w-AlN, +2% biaxial strain in the (0001) plane by PBE => energy relative to the unstrained cell 11.21 meV/atom, mean in-plane stress, positive in tension 8.218 GPa
monoclinic CdHg2ZnS4 in Cm, +4.5% shear strain between [010] and [100] by PET-MAD-S 1.6 (machine-learned potential) => energy relative to the unstrained cell 2.032 meV/atom, shear stress 0.592 GPa
monoclinic RbYAl8 in C2/m, +1.5% biaxial strain in the (010) plane, other dimensions held by LDA => energy relative to the unstrained cell 4.306 meV/atom, mean in-plane stress, positive in tension 2.165 GPa
trigonal In6SbAs5 in P3m1, -2% uniaxial strain along [0001] by PBEsol => energy relative to the unstrained cell 3.245 meV/atom, uniaxial stress, positive in tension -1.681 GPa
tetragonal NiCu4Zn5 in P4/mmm, -0.8% biaxial strain in the (001) plane by PET-OMat-S (machine-learned potential) => energy relative to the unstrained cell 0.321 meV/atom, mean in-plane stress, positive in tension -0.454 GPa
MoSSe, 2D form, +1.5% uniaxial strain in its plane, at right angles to a shortest lattice vector by Stillinger-Weber (force field) => energy relative to the unstrained cell 1.990 meV/atom, uniaxial stress, positive in tension 1.415 N/m
rhombohedral Cd7S5Se2 in R3m, +2% uniaxial strain along [1-100] by Stillinger-Weber (force field) => energy relative to the unstrained cell 3.032 meV/atom, uniaxial stress, positive in tension 1.899 GPa
tetragonal CdSn4S5 in I4/mmm, +0.75% biaxial strain in the (001) plane by PBEsol => energy relative to the unstrained cell 1.022 meV/atom, mean in-plane stress, positive in tension 1.045 GPa
trigonal Ga5AlN6 in P31m, +4.5% biaxial strain in the (0001) plane by PET-OMat-S (machine-learned potential) => energy relative to the unstrained cell 53.97 meV/atom, mean in-plane stress, positive in tension 15.10 GPa
Bi2Te2Se, 2D form, +1.6% biaxial strain in its plane by PET-MAD-S 1.6 (machine-learned potential) => energy relative to the unstrained cell 3.220 meV/atom, mean in-plane stress, positive in tension 0.959 N/m
rock-salt PbTe in Fm-3m, +2.4% uniaxial strain along [001], other dimensions held by LDA => energy relative to the unstrained cell 7.259 meV/atom, uniaxial stress, positive in tension 2.842 GPa
cubic BaTiO3, +2% biaxial strain in the (001) plane by PET-OMat-S (machine-learned potential) => energy relative to the unstrained cell 9.254 meV/atom, mean in-plane stress, positive in tension 5.438 GPa
cubic PbZr3O4F6 in Fm-3m, -1.5% biaxial strain in the (001) plane by CHGNet 0.3.0 (machine-learned potential) => energy relative to the unstrained cell 3.215 meV/atom, mean in-plane stress, positive in tension -2.905 GPa
orthorhombic WMo in Cmme, +3% biaxial strain in the (100) plane by EAM (force field) => energy relative to the unstrained cell 45.10 meV/atom, mean in-plane stress, positive in tension 14.59 GPa
rhombohedral Si5Ge2Sn3 in R3m, -4.5% biaxial strain in the (0001) plane, other dimensions held by PET-OMAD-S (machine-learned potential) => energy relative to the unstrained cell 47.46 meV/atom, mean in-plane stress, positive in tension -7.607 GPa
monoclinic Al2GeSiO7 in Cm, +1% biaxial strain in the (001) plane, other dimensions held by rigid-ion Morse (force field) => energy relative to the unstrained cell 2.796 meV/atom, mean in-plane stress, positive in tension 4.258 GPa
orthorhombic TiTaAl6 in Cmmm, -3% biaxial strain in the (001) plane by EAM (force field) (remark: doubtful: it relaxed to a cell whose proportions differ from the given one's by over 8%) => energy relative to the unstrained cell 15.21 meV/atom, mean in-plane stress, positive in tension -4.886 GPa
Ga3Al4P2As5 in Cm, -2% biaxial strain in the (010) plane by GFN1-xTB (tight binding) => energy relative to the unstrained cell 7.017 meV/atom, mean in-plane stress, positive in tension -2.549 GPa
frohbergite (FeTe2), -2% uniaxial strain along [010] by PBE => energy relative to the unstrained cell 5.893 meV/atom, uniaxial stress, positive in tension -4.477 GPa
tetragonal PbSnSeTe in P4/mmm, +1.5% biaxial strain in the (001) plane by SCAN => energy relative to the unstrained cell 5.186 meV/atom, mean in-plane stress, positive in tension 1.764 GPa
Sr3Ge2As4 in P21/c, +2% biaxial strain in the (001) plane by PET-MAD-S 1.6 (machine-learned potential) => energy relative to the unstrained cell 4.765 meV/atom, mean in-plane stress, positive in tension 1.339 GPa
rhombohedral CdCl2 in R-3m, +2% biaxial strain in the (0001) plane by PBE+D3 => energy relative to the unstrained cell 3.615 meV/atom, mean in-plane stress, positive in tension 1.284 GPa
ε-FeSi, -0.8% biaxial strain in the (001) plane by PBEsol => energy relative to the unstrained cell 2.128 meV/atom, mean in-plane stress, positive in tension -3.904 GPa
trigonal Ga3PAs2 in P3m1, -3% uniaxial strain along [1-100], other dimensions held by MACE-MPA-0 (machine-learned potential) => energy relative to the unstrained cell 8.179 meV/atom, uniaxial stress, positive in tension -3.890 GPa
orthorhombic GeSiO4 in Cmmm, +1.5% uniaxial strain along [100], other dimensions held by PBE => energy relative to the unstrained cell 2.758 meV/atom, uniaxial stress, positive in tension 7.115 GPa
1T-HfSe2, +0.75% shear strain between [11-20] and [0001] by optB88-vdW => energy relative to the unstrained cell 0.045 meV/atom, shear stress 0.069 GPa
trigonal In2Ga2Se3Te in P3m1, +1.5% biaxial strain in the (0001) plane, other dimensions held by LDA => energy relative to the unstrained cell 3.405 meV/atom, mean in-plane stress, positive in tension 1.291 GPa
orthorhombic HfZrN2 in Pmmn, +1% biaxial strain in the (001) plane by PBE => energy relative to the unstrained cell 3.862 meV/atom, mean in-plane stress, positive in tension 5.340 GPa
tetragonal Cr3P in I-42m, -3% biaxial strain in the (110) plane, other dimensions held by PET-OMat-S (machine-learned potential) => energy relative to the unstrained cell 38.21 meV/atom, mean in-plane stress, positive in tension -19.62 GPa
CdInAlO4 in Imma, +4.5% biaxial strain in the (001) plane, other dimensions held by PBE (remark: doubtful) => energy relative to the unstrained cell 41.48 meV/atom
hexagonal TaW2N3 in P-6m2, +2% biaxial strain in the (0001) plane, other dimensions held by PET-OMAD-S (machine-learned potential) => energy relative to the unstrained cell 18.29 meV/atom, mean in-plane stress, positive in tension 13.63 GPa
alpha-AlF3 in R-3c, +3% biaxial strain in the (0001) plane by PBEsol => energy relative to the unstrained cell 3.302 meV/atom